Simulation summary

When Li on Zn's site in InGaZnO4 (P2/m) (Ga and Zn ordered in rows, charge 0, spin 1/2, about C1 symmetry, nucleus: Ga with 4 O at 1.84 to 1.87 Å, 2.66 Å from the atom with the most spin) is calculated with r²SCAN on HSE06 geometries (remark: the isotropic part lacks core polarization; in a test radical the isotropic part was over 25% off the all-electron value), the gallium-69 contact hyperfine constant is -31.8 MHz and the dipolar hyperfine coupling T(⁶⁹Ga) (A∥ = A_iso + 2T) is -0.38 MHz.
We ran PBEsol on HSE06 geometries on the Si_N defect in alpha-gallium(III) nitride (charge 0, spin 1/2, about C1 symmetry, nucleus: Ga with 4 N at 1.93 to 1.95 Å, 4.99 Å from the atom with the most spin) (remark: the isotropic part lacks core polarization) and found that its gallium-69 contact hyperfine constant is 31.0 MHz and its dipolar hyperfine coupling T(⁶⁹Ga) (A∥ = A_iso + 2T) is 3.92 MHz.
We ran HSE06 hybrid DFT on Ga on Si's site in β-Si3N4 (P63/m) (charge 0, spin 1/2, about Cs symmetry, nucleus: Ga with 4 N at 1.85 to 1.95 Å, part of the defect, 1.95 Å from the atom with the most spin) (remark: the isotropic part lacks core polarization) and found that its gallium-69 contact hyperfine constant is -58.1 MHz and its dipolar hyperfine coupling T(⁶⁹Ga) (A∥ = A_iso + 2T) is -1.85 MHz.
When the V_P defect in zinc-blende gallium(III) phosphide (F-43m) (charge +2, spin 1/2, about C3v symmetry, nucleus: Ga with 3 P at 2.31 Å, 4.32 Å from the atom with the most spin) is calculated with PBEsol on HSE06 geometries (remark: this charge is never the stable one; the isotropic part lacks core polarization), the gallium-69 contact hyperfine constant is 23.4 MHz and the dipolar hyperfine coupling T(⁶⁹Ga) (A∥ = A_iso + 2T) is 23.2 MHz.
When the C_i defect in zinc-blende gallium(III) arsenide (F-43m) (charge 0, spin 1, about Cs symmetry, nucleus: Ga with 1 C at 1.97 Å and 3 As at 2.43 to 2.54 Å, 1.97 Å from the atom with the most spin, the lower in isotropic coupling's size of 2 such) is calculated with HSE06 hybrid DFT (remark: the isotropic part lacks core polarization), the gallium-69 contact hyperfine constant is 73.2 MHz and the dipolar hyperfine coupling T(⁶⁹Ga) (A∥ = A_iso + 2T) is 3.97 MHz.
When the Co_Ga defect in beta-gallium(III) oxide (C2/m) (charge -1, spin 3/2, on the Ga site with 6 O at a mean 2.00 Å, about Cs symmetry, nucleus: Ga with 6 O at 1.89 to 2.12 Å, 3.02 Å from the atom with the most spin, mean of 2 alike) is calculated with DD-PBE0 on HSE06 geometries (remark: the isotropic part lacks core polarization), the gallium-69 contact hyperfine constant is -4.88 MHz and the dipolar hyperfine coupling T(⁶⁹Ga) (A∥ = A_iso + 2T) is 0.58 MHz.